Simulation summary

| compound | space group | functional | one-dimensional rms displacement of Cs atoms at 0 K [Å] | one-dimensional rms displacement of Tb atoms at 0 K [Å] | one-dimensional rms displacement of Cd atoms at 0 K [Å] | one-dimensional rms displacement of Te atoms at 0 K [Å] |
|---|---|---|---|---|---|---|
| CsTbCdTe3 | Cmcm | r²SCAN+rVV10 | 0.051 | 0.039 | 0.046 | 0.042 |